crystal & space group & case & functional & remark & result \\
\hline
stannite-type ZnCu2SiTe4 & - & +0.75% [110] uniaxial strain & PET-OMAD-S (machine-learned potential) & - & energy relative to the unstrained cell 0.290 meV/atom; uniaxial stress, positive in tension 0.482 GPa \\
Al2In2NP3 & Pmm2, orthorhombic & -1.5% [010] uniaxial strain & PET-OMAD-S (machine-learned potential) & - & energy relative to the unstrained cell 1.617 meV/atom; uniaxial stress, positive in tension -1.820 GPa \\
Ga7AlS8 & P3m1 & +1% uniaxial strain along [11-20] & PBEsol+D3 & - & energy relative to the unstrained cell 0.657 meV/atom; uniaxial stress, positive in tension 0.999 GPa \\
InAuRa2O4 & P4/mmm, tetragonal & biaxial ε_∥ = -0.75%, (110) plane & r2SCAN & - & energy relative to the unstrained cell 1.265 meV/atom; mean in-plane stress, positive in tension -1.449 GPa \\
Mo6Ta & R-3m, rhombohedral & biaxial ε_∥ = -1%, (0001) plane & MACE-MPA-0 (machine-learned potential) & - & energy relative to the unstrained cell 3.801 meV/atom; mean in-plane stress, positive in tension -3.879 GPa \\
PdKRbBr4 & Pmmm, orthorhombic & shear strain of +3.38% between the [001] and [100] directions & rSCAN & - & energy relative to the unstrained cell 0.858 meV/atom; shear stress 0.227 GPa \\
InGaSb2 & P-4m2 & +3.6% shear strain between [110] and [001] & PET-MAD-S 1.6 (machine-learned potential) & - & energy relative to the unstrained cell 4.015 meV/atom; shear stress 1.121 GPa \\
Ag3CuCl4 & I-42m & +1.2% biaxial strain in the (100) plane & PBEsol & - & energy relative to the unstrained cell 0.211 meV/atom; mean in-plane stress, positive in tension 0.121 GPa \\
pyrite-type ZnO2 & - & biaxial ε_∥ = -4.5%, (001) plane & AM05 & - & energy relative to the unstrained cell 37.64 meV/atom; mean in-plane stress, positive in tension -14.94 GPa \\
MgGeP2 & I-42d & +1% biaxial strain in the (100) plane & PBEsol & - & energy relative to the unstrained cell 1.260 meV/atom; mean in-plane stress, positive in tension 0.912 GPa \\
Pd2Ba2SiGe5 & Amm2, orthorhombic & shear strain of +3.6% between the [010] and [100] directions & r2SCAN & doubtful & energy relative to the unstrained cell 1.782 meV/atom \\
SiP & P-3m1, trigonal & +2% biaxial (0001) strain at constant perpendicular cell length & r2SCAN+D3(BJ) & - & energy relative to the unstrained cell 10.84 meV/atom; mean in-plane stress, positive in tension 4.133 GPa \\
LaPtSn & P-6m2 & -3.6% biaxial strain in the (11-20) plane & PBEsol & doubtful & energy relative to the unstrained cell 22.25 meV/atom \\
AlPtTa & F-43m, cubic & under uniaxial strain of -3.6% in the [110] direction, other dimensions fixed & PBEsol & - & energy relative to the unstrained cell 24.33 meV/atom; uniaxial stress, positive in tension -11.90 GPa \\
MgZn4Se5 & I-4m2 & -4.5% biaxial strain in the (001) plane, other dimensions held & r2SCAN & - & energy relative to the unstrained cell 43.96 meV/atom; mean in-plane stress, positive in tension -7.372 GPa \\
w-BN & P6_3mc, hexagonal & biaxial ε_∥ = +1%, (11-20) plane & non-SCC DFTB (tight binding) & - & energy relative to the unstrained cell 2.768 meV/atom; mean in-plane stress, positive in tension 6.782 GPa \\
SnCdK2S4 & C2, monoclinic & +0.8% [010] uniaxial strain & r2SCAN & - & energy relative to the unstrained cell 0.046 meV/atom; uniaxial stress, positive in tension 0.065 GPa \\
SnHgAg2S3Se & Cm, monoclinic & -2% [010] uniaxial strain & PBEsol & - & energy relative to the unstrained cell 1.283 meV/atom; uniaxial stress, positive in tension -0.827 GPa \\
InScN2 & R3m, rhombohedral & +0.75% [0001] uniaxial strain & r2SCAN & - & energy relative to the unstrained cell 0.461 meV/atom; uniaxial stress, positive in tension 1.459 GPa \\
TiS & P6_3/mmc, hexagonal & -1.2% [1-100] uniaxial strain & PET-MAD-S 1.6 (machine-learned potential) & - & energy relative to the unstrained cell 1.093 meV/atom; uniaxial stress, positive in tension -1.876 GPa \\
Zn4SSe2Te & Pmm2, orthorhombic & shear strain of +3.6% between the [100] and [010] directions & r2SCAN & - & energy relative to the unstrained cell 1.797 meV/atom; shear stress 0.688 GPa \\
AlInP2 & P3m1, trigonal & -2.25% [0001] uniaxial strain & LDA & - & energy relative to the unstrained cell 5.094 meV/atom; uniaxial stress, positive in tension -3.210 GPa \\
B5Bi2As2Sb & R3m, rhombohedral & +2% biaxial (0001) strain at constant perpendicular cell length & MACE-MPA-0 (machine-learned potential) & - & energy relative to the unstrained cell 9.676 meV/atom; mean in-plane stress, positive in tension 4.237 GPa \\
Al4InP4Sb & R3m, rhombohedral & under uniaxial strain of +3% in the [11-20] direction, other dimensions fixed & PBEsol & - & energy relative to the unstrained cell 8.068 meV/atom; uniaxial stress, positive in tension 3.665 GPa \\